DFT results

Calculations on Mg2Zn3 in #64 with r²SCAN yield a shear modulus of elasticity of 39 GPa and a tensile modulus of 97 GPa. Calculations on the (211) surface of CaHfO3 in I4/mcm with r²SCAN (remark: perhaps lowered by a distortion) yield a surface energy γ of 1.38 J/m2. Calculations on Cs2MnF5 in #123 with r²SCAN+U yield a highest magnetic moment on any atom of 3.29 Bohr magnetons, a saturation magnetisation μ_0M_s of 0.00 T and an energy by which FM order is favored over the best competing order of -38 meV per magnetic atom. Calculations on ScFe3Co8Ga4 in #166 with r²SCAN yield a bulk elastic modulus of 181 GPa. With HSE06, we obtain for KZnAs in #194 a calculated Eg (direct) of 1.24 eV. Calculations on the (11-1) face of BaCa3Ni4(SO4)8 in #5 with r²SCAN+U yield a surface energy γ of 0.59 J/m2. Calculations on FeCo4Ga in #12 with r²SCAN yield a calculated electronic band gap of 0.00 eV. With LDA, we obtain for ThCr2Si2C in #123 a shear modulus of elasticity of 138 GPa and a tensile modulus of 340 GPa. Calculations on the (010) face of DyGa in #63 with RPBE yield a DFT (RPBE) adsorption energy for N* of -0.99 eV. With r²SCAN, we obtain for CdGaSbTe in R3m a volumetric mass density of 5.62 g/cm^3, an energy relative to the most stable decomposition products of 43 meV/atom and a cohesive energy of the solid of 2.53 eV per atom. Calculations on MgIn2GeN4 in #31 with r²SCAN yield a volumetric mass density of 5.85 g/cm^3, an energy relative to the most stable decomposition products of 13 meV/atom and a cohesive energy of the solid of 4.10 eV per atom. With r²SCAN+rVV10, we obtain for Sc4Sb3S in #65 an enthalpy of formation of -1.33 eV per atom. With PBEsol, we obtain for the (211) surface of A15 Nb3Si in Pm-3n a WF of 3.87 eV. With r²SCAN+rVV10, we obtain for Co2TaSe2 in #62 (remark: the magnetic order is undecided) a net spin moment of 0.00 μ_B/atom. With r²SCAN, we obtain for the (11-2) surface of HfTi2O6 in C2/m (remark: perhaps lowered by a distortion) a surface energy γ of 1.01 J/m2. Calculations on the (112) face of Tb2Ir2Cu in #71 with the study of adsorption in the RPA (on RPBE's orbitals and structures) yield an E_top − E_other for CO (RPA, most favorable other site) of 0.18 eV. Calculations on the (110) surface of Cu3Co3Te2O12 in I213 with r²SCAN+U yield a surface energy γ of 1.05 J/m2. With HSEsol, we obtain for Al4SbAs3 in #215 an enthalpy of formation of -0.49 eV per atom. Calculations on the (311) face of Cs2HfO3 in #63 with r²SCAN+rVV10 yield a surface energy γ of 0.62 J/m2. Calculations on AgMg2AlS4 in #121 with HSE06 yield a calculated Eg (direct) of 3.78 eV and a calculated band gap with SOC of 3.56 eV. Calculations on LiNbO3-type ZnGeO3 with r²SCAN+rVV10 yield a shear modulus of elasticity of 118 GPa and a tensile modulus of 302 GPa. With HSE06, we obtain for SrCa3La2Sb2O12 in P1 a net spin moment of 0.00 μ_B/atom. With r²SCAN, we obtain for Hf3Cu4Si2 in P-62m a minimum site-exchange energy of two unlike atoms of 0.92 eV. With r²SCAN, we obtain for the (11-23) face of CsTlO2 in #194 a surface energy γ of 0.30 J/m2. Calculations on KLaCr2O8 in #14 with r²SCAN+U yield a volumetric mass density of 3.79 g/cm^3 and an energy relative to the most stable decomposition products of -48 meV/atom. With r²SCAN+rVV10, we obtain for Y3InN2 in P63/mmc a volume per atom of 18.8 Å³ per atom. With derived from HSE06, and from the study of doping limits (r²SCAN, against HSE06's band edges), we obtain for Ge3Si13 in #1 an energy difference between the n-type and p-type doping limits of 3.62 eV. With G0W0 with the Bethe-Salpeter equation (from r²SCAN), we obtain for Hg2Mo2O7 in #13 (remark: estimated for the indirect exciton, with the direct one at 3.46 eV) a calculated optical gap E_opt from G_0W_0 plus the Bethe-Salpeter equation of 3.36 eV. Calculations on SrCa(O2)2 in #12 with HSE06 yield a calculated electronic band gap of 4.87 eV. Calculations on a hydrogen interstitial in CdZn3Se4 in #215 with the study of a defect (r²SCAN, against HSE06's band edges) yield a defect formation energy at mid-gap under the most favorable growth conditions of 1.75 eV. Calculations on Hf10In3Sb3 in #42 with r²SCAN+rVV10 yield a volume per atom of 21.4 Å³ per atom. Calculations on LaPtSn2 in Cmcm with r²SCAN+rVV10 yield a volume per atom of 25.0 Å³ per atom.